Computed values

| Formula | System | Functional | Remark | ¹⁷O quadrupole coupling constant (C_Q) [MHz] | Asymmetry parameter η of the electric field gradient tensor |
|---|---|---|---|---|---|
| amorphous InGaZnO4 of low density (4.75 g/cm³) | O atom (of a hydroxyl; neighbours Zn at 2.02 Å (which has 4 O), Zn at 2.16 Å (5 O), In at 2.31 Å (3 O); H at 0.966 Å; 0.97 Å from the defect) at interstitial H (charge -1; as a hydroxyl; nearest metals Zn at 2.6 Å, Zn at 2.6 Å, In at 2.7 Å, Ga at 2.8 Å and Ga at 3.1 Å) | r²SCAN | such values missed their lab check; a learned potential made the glass; metals trap two of the electrons, and in HSE06 such forms are almost never as stable as charge +1 | -6.62 | 0.71 |